{"formula": "Nb₂AsP", "sg": "Imm2", "case": "biaxial ε∥ = -0.8%, (001) plane", "xc": "WC", "remark": "doubtful", "Fermi-surface average of vF [10⁵ m/s]": 3.233}
{"formula": "NbN (niobium mononitride)", "sg": "Fm-3m", "xc": "PW91", "Fermi-surface average of vF [10⁵ m/s]": 8.522}
{"formula": "B2 CoHf", "xc": "PBE", "Fermi-surface average of vF [10⁵ m/s]": 4.003, "largest single-site spin moment (m_max) [μB]": 1.030}
{"formula": "AuBNCl", "sg": "P3m1", "xc": "r²SCAN", "Fermi-surface average of vF [10⁵ m/s]": 1.814}
{"formula": "MnCoPtPd", "sg": "Pmmm", "xc": "PBEsol", "Fermi-surface average of vF [10⁵ m/s]": 2.684, "spin polarization around the Fermi energy [%]": -18.33, "largest single-site spin moment (m_max) [μB]": 3.330}
{"formula": "HfZrN₂", "sg": "P-6m2", "xc": "r²SCAN+rVV10", "remark": "doubtful", "Fermi-surface average of vF [10⁵ m/s]": 4.813}
{"formula": "SnInAg", "sg": "Cm", "case": "biaxial ε∥ = -2%, (010) plane", "xc": "revPBE", "remark": "doubtful", "Fermi-surface average of vF [10⁵ m/s]": 10.37}
{"formula": "L10 CuNi", "case": "biaxial ε∥ = -1.6%, (001) plane", "xc": "PBEsol", "Fermi-surface average of vF [10⁵ m/s]": 3.086, "energy relative to the unstrained structure [meV per atom]": 3.620, "average in-plane stress (tensile positive) [GPa]": -3.562}
{"formula": "NiPdIrFe", "sg": "Pmmm", "xc": "PBE", "Fermi-surface average of vF [10⁵ m/s]": 3.367, "spin polarization around the Fermi energy [%]": -5.55, "largest single-site spin moment (m_max) [μB]": 3.120}
{"formula": "TaScLi₂", "sg": "Pmm2", "case": "uniaxial strain ε = -0.75% along [100]", "xc": "r²SCAN", "Fermi-surface average of vF [10⁵ m/s]": 3.575}
{"formula": "A7 elemental antimony", "case": "pressure: 3 GPa", "xc": "MS2", "Fermi-surface average of vF [10⁵ m/s]": 6.953}
{"formula": "Sn₂Au", "sg": "Fm-3m", "case": "constrained to the IrSn₂ lattice", "xc": "LDA", "remark": "doubtful", "Fermi-surface average of vF [10⁵ m/s]": 9.946}
{"formula": "CdSnS₂", "sg": "P4/mmm", "xc": "LDA", "remark": "doubtful", "Fermi-surface average of vF [10⁵ m/s]": 6.777}
{"formula": "CuCo", "sg": "Pmmn", "case": "constrained to the PtCu lattice", "xc": "PBE", "remark": "doubtful", "Fermi-surface average of vF [10⁵ m/s]": 2.746}
{"formula": "4H hexagonal elemental silver", "case": "+6.75% [1-100]/[0001] shear strain", "xc": "RPBE+D3", "remark": "doubtful", "Fermi-surface average of vF [10⁵ m/s]": 12.95}
{"formula": "Al₂RhFe", "sg": "Fm-3m", "case": "constrained to the LiRhAl₂ lattice", "xc": "r²SCAN", "Fermi-surface average of vF [10⁵ m/s]": 3.734}